Computed values

optB86b-vdW on r2SCAN geometries gives vacancy-mediated migration of chromium in TiB2 (P6/mmm, No. 191) (replacing titanium, with a titanium-site vacancy as its partner) (remark: not checked against measurements; may not be converged with the cell's size) a solute-vacancy binding energy (positive if they attract) of 0.48 eV.
RPBE on r2SCAN geometries predicts that vacancy-mediated migration of cadmium in NbSi2 (P6_222, No. 180) (replacing silicon, with a silicon-site vacancy as its partner) (remark: not checked against measurements) has a solute-vacancy binding energy (positive if they attract) of 0.24 eV.
PBEsol on r2SCAN geometries predicts that vacancy-mediated migration of beryllium in OsAl (Pm-3m, No. 221) (replacing aluminum, with an aluminum-site vacancy as its partner) (remark: not checked against measurements; in the lowest pair an atom of Os has filled the Al vacancy and left its own site empty) has a solute-vacancy binding energy (positive if they attract) of 0.02 eV.
PBEsol on r2SCAN geometries predicts that vacancy-mediated migration of sodium in IrAl (Pm-3m, No. 221) (replacing aluminum, with an aluminum-site vacancy as its partner) (remark: not checked against measurements; may not be converged with the cell's size) has a solute-vacancy binding energy (positive if they attract) of -0.29 eV.
optB86b-vdW on r2SCAN geometries predicts that vacancy-mediated migration of tungsten in HfC (Fm-3m, No. 225) (replacing hafnium, with a hafnium-site vacancy as its partner) (remark: not checked against measurements) has a solute-vacancy binding energy (positive if they attract) of 0.65 eV.
RPBE on r2SCAN geometries predicts that vacancy-mediated migration of gold in Ti3SiC2 (P6_3/mmc, No. 194) (replacing silicon, with a silicon-site vacancy as its partner) (remark: not checked against measurements) has a solute-vacancy binding energy (positive if they attract) of -0.01 eV.
optB86b-vdW on r2SCAN geometries predicts that vacancy-mediated migration of sodium in V2AlC (P6_3/mmc, No. 194) (replacing aluminum, with an aluminum-site vacancy as its partner) (remark: not checked against measurements) has a solute-vacancy binding energy (positive if they attract) of -0.07 eV.
optB86b-vdW on r2SCAN geometries gives vacancy-mediated migration of rhodium in NiSi (Pnma, No. 62) (Rh_Si + V_Si start, lowest-energy pair with Rh on the Ni site, axes b < a < c) (remark: not checked against measurements; may not be converged with the cell's size; the host rearranges differently round the pair and the lone vacancy) a solute-vacancy binding energy (positive if they attract) of 0.54 eV.
RPBE on r2SCAN geometries predicts that vacancy-mediated migration of gold in ZrC (Fm-3m, No. 225) (replacing carbon, with a carbon-site vacancy as its partner) (remark: not checked against measurements) has a solute-vacancy binding energy (positive if they attract) of 0.14 eV.
RPBE on r2SCAN geometries gives vacancy-mediated migration of zirconium in Ta2N (P-31m, No. 162) (replacing tantalum, with a tantalum-site vacancy as its partner) (remark: not checked against measurements) a solute-vacancy binding energy (positive if they attract) of 0.04 eV.
optB86b-vdW on r2SCAN geometries gives vacancy-mediated migration of silver in TaB2 (P6/mmm, No. 191) (replacing tantalum, with a tantalum-site vacancy as its partner) (remark: not checked against measurements) a solute-vacancy binding energy (positive if they attract) of 0.10 eV.
RPBE on r2SCAN geometries predicts that vacancy-mediated migration of vanadium in Ni2Al3 (P-3m1, No. 164) (replacing nickel, with a nickel-site vacancy as its partner) (remark: not checked against measurements) has a solute-vacancy binding energy (positive if they attract) of 0.72 eV.
PBEsol on r2SCAN geometries gives vacancy-mediated migration of germanium in WSi2 (I4/mmm, No. 139) (replacing silicon, with a silicon-site vacancy as its partner) (remark: not checked against measurements; may not be converged with the cell's size) a solute-vacancy binding energy (positive if they attract) of 0.19 eV.
optB86b-vdW on r2SCAN geometries predicts that vacancy-mediated migration of calcium in Re (P6_3/mmc, No. 194) (replacing rhenium, with a rhenium-site vacancy as its partner) (remark: not checked against measurements; may not be converged with the cell's size) has a solute-vacancy binding energy (positive if they attract) of 1.03 eV.
PBEsol on r2SCAN geometries predicts that vacancy-mediated migration of potassium in MoP (P-6m2, No. 187) (replacing molybdenum, with a molybdenum-site vacancy as its partner) (remark: not checked against measurements; a structure wasn't relaxed in its final electronic state) has a solute-vacancy binding energy (positive if they attract) of 0.39 eV.
PBEsol on r2SCAN geometries gives vacancy-mediated migration of gallium in Ti2CN (I4_1/amd, No. 141) (ordered-alloy cell, substitutional defect at Ti as a complex with a Ti monovacancy) (remark: not checked against measurements) a solute-vacancy binding energy (positive if they attract) of 0.06 eV.